Within r2SCAN, a (100) film of Au2Ag12In5 (about 13 Å thick (on the ordered crystal's own axes), with Al for the outermost In) is found to have a density of electronic states g(E) within roughly 0.2 eV on either side of the Fermi level of 0.312 states/eV per atom.
Within PBEsol, a (110) surface slab of RhPdZnGa intermetallic (≈8 Å thick, Ga → Cd substitution at the outermost Ga sites) (remark: doubtful) is found to have a density of electronic states g(E) within roughly 0.2 eV on either side of the Fermi level of 0.452 states/eV per atom.
Within PBEsol, Y2Mo2Ge2C in C2/m is found to have a density of electronic states g(E) within roughly 0.2 eV on either side of the Fermi level of 0.279 states/eV per atom, a Hill shear modulus of 71.25 GPa, an aggregate Young's modulus Y (VRH) of 182.8 GPa, a Poisson's ratio (Hill) of 0.283, a longitudinal wave velocity of the polycrystalline aggregate of 5.761 km/s and a polycrystalline shear wave velocity of 3.170 km/s.
Within MS0, TiZn3 intermetallic in P6_3/mmc is found to have a density of electronic states g(E) within roughly 0.2 eV on either side of the Fermi level of 0.461 states/eV per atom.
Within HSE06, the YGeS(101) surface in P4/nmm (17.2 Å thick film) (remark: doubtful) is found to have a density of electronic states g(E) within roughly 0.2 eV on either side of the Fermi level of 0.221 states/eV per atom.
The (001) surface of zirconium oxide (Zr2O) in P4_2/mnm (4.9 Å thick film) was studied in r2SCAN, where its density of electronic states g(E) within roughly 0.2 eV on either side of the Fermi level equals 0.664 states/eV per atom.
Within r2SCAN+D3(BJ)-ATM, zirconium tin telluride (ZrSnTe4) in P2/m (remark: doubtful) is found to have a density of electronic states g(E) within roughly 0.2 eV on either side of the Fermi level of 0.338 states/eV per atom.
Within PBEsol, the (110) surface of La8Zn intermetallic in I4/mmm (15.1 Å thick film) (remark: doubtful) is found to have a density of electronic states g(E) within roughly 0.2 eV on either side of the Fermi level of 1.490 states/eV per atom.
The (110) surface of Sc5RuAl4 intermetallic in P4/mmm (4.7 Å thick film) was studied in r2SCAN, where its density of electronic states g(E) within roughly 0.2 eV on either side of the Fermi level equals 0.758 states/eV per atom.
Within PBEsol, the (010) surface of titanium ruthenium silicide (TiRuSi) in Pnma (5.9 Å thick film) is found to have a density of electronic states g(E) within roughly 0.2 eV on either side of the Fermi level of 0.754 states/eV per atom.
The (111) surface of titanium telluride (Ti3Te) in Pm-3m (7.1 Å thick film) was studied in PBEsol, where its density of electronic states g(E) within roughly 0.2 eV on either side of the Fermi level equals 1.433 states/eV per atom.
Within PBEsol, the (101) surface of SmCo2Ge2 in I4/mmm (7.3 Å film) is found to have a density of electronic states g(E) within roughly 0.2 eV on either side of the Fermi level of 2.443 states/eV per atom, a near-EF spin polarization of 75.66 % and a largest local magnetic moment (spin contribution) of 5.567 μ_B.
The (100) surface of CoNiCu intermetallic in P4/nmm (6.2 Å thick film) was studied in HSE06, where its density of electronic states g(E) within roughly 0.2 eV on either side of the Fermi level equals 0.302 states/eV per atom, its near-EF spin polarization equals -35.41 % and its largest local magnetic moment (spin contribution) equals 2.100 μ_B.
Within PBEsol, the (110) surface of Sc4TiIn5 intermetallic in P4/mmm (4.4 Å thick film) is found to have a density of electronic states g(E) within roughly 0.2 eV on either side of the Fermi level of 0.918 states/eV per atom, a near-EF spin polarization of 10.77 % and a largest local magnetic moment (spin contribution) of 0.935 μ_B.
Within PBEsol, the (001) surface of PtPd8Sn2 intermetallic in Immm (5.9 Å thick film) (remark: doubtful) is found to have a density of electronic states g(E) within roughly 0.2 eV on either side of the Fermi level of 0.860 states/eV per atom.
Within r2SCAN, the (110) surface of V5Mo intermetallic in C2/m (11.0 Å thick film) is found to have a density of electronic states g(E) within roughly 0.2 eV on either side of the Fermi level of 1.433 states/eV per atom.
Within r2SCAN, the (010) surface of Au4Al intermetallic in Cmmm (14.6 Å thick film) is found to have a density of electronic states g(E) within roughly 0.2 eV on either side of the Fermi level of 0.347 states/eV per atom.
A sheet of AsP in C2/m (5 layers) was studied in PBEsol, where its density of electronic states g(E) within roughly 0.2 eV on either side of the Fermi level equals 0.121 states/eV per atom.
Within HSE06, Pt4Pd3 in Immm is found to have a density of electronic states g(E) within roughly 0.2 eV on either side of the Fermi level of 1.292 states/eV per atom.
Within r2SCAN+D3(BJ), HfTaS2Se2 in P2/m is found to have a density of electronic states g(E) within roughly 0.2 eV on either side of the Fermi level of 0.332 states/eV per atom.
Within HSE06, Ti5Pd in P4/mmm is found to have a density of electronic states g(E) within roughly 0.2 eV on either side of the Fermi level of 0.682 states/eV per atom.
Within r2SCAN, a (100) surface slab of tantalum nitride (Ta4N5) (≈14 Å thick, N → O substitution at the outermost N sites) is found to have a density of electronic states g(E) within roughly 0.2 eV on either side of the Fermi level of 0.247 states/eV per atom.
Within r2SCAN, the (001) surface of Ta3W2Mo2 intermetallic in P-1 (11.9 Å thick film) is found to have a density of electronic states g(E) within roughly 0.2 eV on either side of the Fermi level of 0.704 states/eV per atom.
Within HISS, L10 RhV is found to have a density of electronic states g(E) within roughly 0.2 eV on either side of the Fermi level of 0.766 states/eV per atom and a Fermi-surface average of vF of 6.064 10⁵ m/s.
The (001) surface of Mg4YPt2 in P42/mnm (11.1 Å film) was studied in r2SCAN (remark: doubtful), where its density of electronic states g(E) within roughly 0.2 eV on either side of the Fermi level equals 0.499 states/eV per atom.
The (100) surface of LaPt in Cmcm (7.9 Å film) was studied in r2SCAN, where its density of electronic states g(E) within roughly 0.2 eV on either side of the Fermi level equals 0.766 states/eV per atom.
SrTl3 intermetallic in Pm-3m was studied in PBEsol, where its density of electronic states g(E) within roughly 0.2 eV on either side of the Fermi level equals 0.602 states/eV per atom and its Fermi-surface average of vF equals 8.482 10⁵ m/s.
The (11-20) surface of CaLaPd2As2 in P-3m1 (4.3 Å film) was studied in HSE06, where its density of electronic states g(E) within roughly 0.2 eV on either side of the Fermi level equals 0.777 states/eV per atom.
Within HISS, the (010) surface of Ru2AgCu3 in Amm2 (7.5 Å film) is found to have a density of electronic states g(E) within roughly 0.2 eV on either side of the Fermi level of 0.268 states/eV per atom.
CuIn4 intermetallic in P4/nbm was studied in HSEsol, where its density of electronic states g(E) within roughly 0.2 eV on either side of the Fermi level equals 0.353 states/eV per atom.
scandium aluminum germanide (ScAlGe) in I4/mmm was studied in r2SCAN, where its density of electronic states g(E) within roughly 0.2 eV on either side of the Fermi level equals 0.374 states/eV per atom.
Within r2SCAN, a (101) surface slab of lanthanum tantalum nitride (La3Ta2N6) (≈12 Å thick, Ta → Cr substitution at the outermost Ta sites) is found to have a density of electronic states g(E) within roughly 0.2 eV on either side of the Fermi level of 0.141 states/eV per atom, a near-EF spin polarization of 64.34 % and a largest local magnetic moment (spin contribution) of 2.039 μ_B.